Simulation summary

We ran DFT-HSE06 on MgZn2O3 (space group Cmc21) and found that its formation energy is -1.9 eV/atom.
We ran DFT-r2SCAN on Zr4C3Cl2 (space group P-3m1) and found that its density is 5.32 g/cm³, its energy above competing phases is -2 meV/atom, its cohesive energy is 6.77 eV/atom and its states at Fermi level is 0.16 per eV per atom.
When rhodium vanadate (space group P21212) is calculated with r2SCAN+U, the volume is 10 Å³/atom.
When Sr2Ti5O12 (space group Amm2) is calculated with DFT-r2SCAN, the volume is 12 Å³/atom.
When Nb3V3O8 (space group P21/m) is calculated with r2SCAN+U, the shear modulus is 116 GPa and the Young's modulus is 284 GPa.
We ran PBEsol, with HSE06's band energies on stishovite (silica) (carriers: electrons) and found that its electron mobility from full matrix elements, along the best axis is 460 cm²/(V s), its electron mobility in the basal plane, where the crystal is tetragonal, trigonal or hexagonal is 350 cm²/(V s), its electron mobility along c, where the crystal is tetragonal, trigonal or hexagonal is 460 cm²/(V s), its weighted electron mobility, the mobility times the density-of-states mass to the power 3/2 is 110 cm²/(V s), its momentum relaxation time of electrons is 99 fs and its size of the Seebeck coefficient with 10¹⁸ electrons per cm³, by that model is 340 μV/K.
We ran DFT-r2SCAN on Li3Zr4Ni4In3Pb (space group R3m) (temperature: 300) and found that its lattice thermal conductivity along c at 300 K by the Boltzmann equation in r2SCAN is 6.03 W/(m K).
When Mo7Tc (space group Im-3m) is calculated with DFT-r2SCAN, the volume is 15 Å³/atom.